{"compound": "bare Ni(111)", "system": "ordered monolayer of the carboxylic acid C12H25NO2 (R-COOH → RCOO* + ½ H2, R = 11-aminoundecyl), 3.85 molecules per nm², 1 per cell", "method": "r2SCAN+rVV10 on rev-vdW-DF2 geometries", "remark": "not checked against measurements; uncertain by about 0.2 μB", "Δμ_spin of the ferromagnetic slab (coated − uncoated) [μB per molecule]": 0.2}